Compound	Symmetry	Case	Theory	Remark	Result
an isolated pair of neutral K and Bi atoms	-	lowest electronic state found, classical scattering by the repulsive part of the potential, by centre-of-mass energy	scalar-relativistic PBE0	not checked against measurements	transport cross section at 100 eV 5.15 Å²; transport cross section at 300 eV 3.09 Å²; transport cross section at 1000 eV 1.62 Å²; transport cross section at 3000 eV 0.831 Å²
a-InGaZnO4	-	In atom (bonded to 6 O at 2.10 to 2.38 Å), defect-free, melt-quenched sample 3	r²SCAN	such values missed their lab check, which had only other elements; a learned potential made the glass	QCC C_Q for In-115 -109 MHz; asymmetry η_Q of the quadrupole coupling tensor 0.65
cubic InP (indium phosphide)	F-43m	Cd_In at the (111) intrinsic stacking fault, in the q = -1 charge state	PBEsol on r2SCAN geometries	not checked against measurements	dopant segregation energy at the site closest to the fault plane, taken from the side of the polar fault with the lower dopant energy, negative values meaning segregation is favored 0.025 eV; minimum segregation energy over sites near the planar fault, for the side of the polar fault on which the defect has the lower energy, negative if bound to the fault 0.006 eV
layered hexagonal phase of ZnO with a magnesium cation fraction of 66.7%, constrained to stay flat	-	epitaxial constraint: wurtzite-phase (0001), biaxial strain +2%, single quasirandom configuration, Mg32Zn16O48	r2SCAN+rVV10	the same calculation in HSE06 missed its lab check	calculated band-gap energy (counting any defect levels) 2.89 eV
amorphous In-Ga-Zn oxide (In:Ga:Zn = 1:3:6)	-	O atom (bonded to 1 Ga and 2 Zn; 2.64 Å from the defect) at interstitial H (charge +1; as a hydroxyl; nearest metals Ga at 2.4 Å, Zn at 2.6 Å, Zn at 2.7 Å, Zn at 2.8 Å and Ga at 3.2 Å)	LAK on r2SCAN geometries	such values missed their lab check; a learned potential made the glass	¹⁷O NMR quadrupolar coupling parameter C_Q 3.72 MHz
reaction Ni(EtCp)2(g) + 4 SiH3Cl(g) → NiSi2(s) + 2 cyclo[C(CCH2)CHCHCHCH](g) + 2 SiCl2(g) + 9 H2(g)	-	-	ωB97M-V with measured sublimation enthalpies and rev-vdW-DF2's formation energy of the solid	this method missed its lab check	change in enthalpy on reaction, ΔH, at 298 K 6.59 eV
hydrogen ad-atom on a single freestanding sheet of 2H-phase WS2	-	-	dielectric-dependent range-separated hybrid r2SCAN	-	highest thermodynamically stable charge state 1 e; smallest stable q (signed) -1 e
orthorhombic TiSi2 (titanium disilicide)	Fddd	suspended (001)-oriented film, 1.7 nm in thickness,, thickness of 8 atomic layers, top surface covered by an ordered layer of adsorbed nitrogen at 5.1 atoms nm⁻², lattice parameters ordered a < b < c	PBEsol on rescaled r2SCAN geometries	functionals differ widely on its moments	density of states at the Fermi energy per conductor atom 0.476 states/(eV atom)
H-covered Si(001)-2×1, with one C atom just under the site	-	reaction Si2H6(g) + H* → SiH3* + SiH4(g) (exchange with a surface group; the molecule's Si atom gives one of its own H atoms to the leaving group, and takes the surface's) at a surface Si atom, 2.36 nm² cell	transition-state theory on HSE06-D3(BJ)//r2SCAN+rVV10	not checked against measurements	base-10 logarithm of the rate constant (s⁻¹) at 800 °C, with the adsorbed state as the initial state 3.6; base-10 logarithm of the rate constant (s⁻¹) at 1000 °C, with the adsorbed state as the initial state 5.0
the gas-phase reaction Ta(NEt)(NEtMe)3 → Ta(NEt)(NEtMe)2 + NEtMe	-	-	a collision-limit estimate on ωB97M-V//PBE0-D3(BJ)	not checked against measurements	upper-limit estimate of log10(k_∞ / s⁻¹) at T = 200 °C -20.7; upper-limit estimate of log10(k_∞ / s⁻¹) at T = 300 °C -13.5; upper-limit estimate of log10(k_∞ / s⁻¹) at T = 400 °C -8.3
adsorbate-free Si(100) with buckled Si-Si dimers in a p(2×2) arrangement	-	surface Si atom (bonded to 3 Si, and to Ga of the adsorbate; 0.4 Å below the adsorbate-free surface's top heavy atom) beside intact adsorbed GaCl3, adsorbate coverage of 0.85 per nm²	r2SCAN+rVV10	partly dissociated, with a bond stretched by over 18%; at best metastable, as a reacted form is lower	Si-Si bond length (min) 2.34 angstrom; maximum bond distance r_max(Si–Si) 2.41 angstrom; distance from surface Si to the bonded Ga atom of the adsorbate 2.40 angstrom
a-In2O3	-	O atom (neighbours In at 2.01 Å (which has 5 O), In at 2.06 Å (5 O), In at 2.12 Å (6 O); 2.94 Å from the defect) at an O vacancy (charge +2; the missing O was bonded to 4 In; nearest metals In at 2.5 Å, In at 2.6 Å, In at 2.6 Å, In at 2.8 Å and In at 3.3 Å)	LAK on r2SCAN geometries	such values missed their lab check; a learned potential made the glass; the sign means little, as η is near 1	¹⁷O NMR quadrupolar coupling parameter C_Q -4.24 MHz; asymmetry η_Q of the quadrupole coupling tensor 0.93
an extra Ca atom in organosilicate glass (SiCOH) with one methyl group to each Si	-	charge +1, Fermi level at mid-gap, mean over cells' lowest sites	r2SCAN+rVV10 on r2SCAN geometries	not checked against measurements; the glass is a bond-switching model	solution energy with respect to elemental bulk Ca -0.19 eV; insertion energy relative to an isolated Ca atom -2.43 eV
the gas-phase ion-pair formation e⁻ + MnCp(OH) → MnCp⁺ + OH⁻ + e⁻	-	-	r2SCAN-D4//ωB97X-D3(BJ)	not checked against measurements	thermodynamic energy threshold E_thr at 0 K 9.28 eV
zinc-blende SiGe	-	vanadium at an interstitial site, alloy with ordered site occupancy, spin-only moment 4 μ_B at charge state +1, 3 μ_B at charge state 0, higher-energy metastable configuration at charge state 0	r²SCAN	a lower electronic state was found; such values missed their lab check	PL FWHM (0 K, hole capture, initial charge 0) 0.08 eV
clean Cu(111)	-	FC6H4NH2 adsorbed, simulation cell cross-section 0.88 nm²	RPBE//r2SCAN+rVV10	not checked against measurements	E_ads of the molecule (negative = bound) 0.42 eV
fluorine diffusion from below toward the Mo(110) surface	-	the most weakly bound atom of an adsorbed layer of 5.3 F atoms/nm² (3 per cell), with the others left on the surface, from its most stable site 2.15 to 4.3 Å deep to that on the surface	BEEF-vdW on rescaled rev-vdW-DF2 geometries	not checked against measurements; the saddle leads to a state with another adatom moved	effective barrier for the overall process, ZPE not included 0.65 eV
dissociation of adsorbed Ti(NH)F4 into adsorbed Ti(NH)F3 and F on the N/Ti-terminated TiN(100) surface	-	-	rev-vdW-DF2	-	d_TS(Ti-F), breaking bond 3.63 angstrom; ν_imag of the transition state (magnitude, slab frozen) 119 cm^-1; net Bader charge of the adsorbate at the transition state -1.59 e; ZPVE correction to the forward barrier height -0.01 eV
BHOC(CH3)(CHC(CH3)(O))* → BOC(CH3)(CHC(CH3)(O))* + H* on Ni(111)	-	-	r2SCAN+rVV10//rev-vdW-DF2	the same calculation in rev-vdW-DF2 missed its lab check	intrinsic activation energy of the surface step, from the adsorbed reactant 0.30 eV
amorphous InZnO_x (In/Zn = 1/1)	-	O atom (neighbours Zn at 1.94 Å (which has 4 O), Zn at 1.97 Å (4 O), In at 2.13 Å (6 O); 2.43 Å from the defect) at an O vacancy (charge +2; the missing O was bonded to 4 In; nearest metals In at 2.1 Å, In at 2.3 Å, In at 2.3 Å, In at 2.6 Å and Zn at 3.0 Å)	r²SCAN	not checked against measurements; a learned potential made the glass; without the cell's charged background, about 0.2 eV higher per unit of positive charge; with the core hole its sign may differ	initial-state O 1s core-level binding energy shift relative to the O average in the defect-free film -0.53 eV; O 1s binding energy shift in the initial-state approximation, relative to the same atom without the defect -0.44 eV
AlBr3(CO)⁺ → AlBr3⁺ + CO (gas phase)	-	-	ωB97M-V//ωB97X-D3(BJ)	not checked against measurements	0 K dissociation energy 0.88 eV
amorphous InGaO_x (In/Ga = 1/1)	-	Ga atom (bonded to 4 O; to 5 O without the defect; 3.46 Å from the defect) at an O vacancy (charge 0; the missing O was bonded to 2 In and 1 Ga; nearest metals Ga at 1.5 Å, In at 1.7 Å, In at 2.7 Å, Ga at 3.1 Å and Ga at 3.2 Å)	LAK on r2SCAN geometries	such values missed their lab check; a learned potential made the glass	nuclear quadrupole coupling constant C_Q of ⁷¹Ga -16.5 MHz
CO* on Ru(10-15)	-	-	rev-vdW-DF2	this method missed its lab check	adsorption energy E_ads (negative = bound) -2.17 eV; formation energy referenced to gas-phase CH4, H2O and H2 0.58 eV
zinc-blende gallium phosphide	-	gallium vacancy, most stable geometry for each charge state	DD-r2SCAN	not checked against measurements	algebraically smallest eigenvalue of P_ij, the elastic dipole tensor, in the -2 charge state with E_F at the valence-band edge (positive if the crystal expands) -9.8 eV; intermediate principal double-force moment of the defect (elastic dipole, positive = expansive), charge -2, Fermi level at the top of the valence band -3.5 eV; largest principal elastic dipole component, q = -2, Fermi level referenced to and set at the VBM (positive sign for lattice dilation) -3.5 eV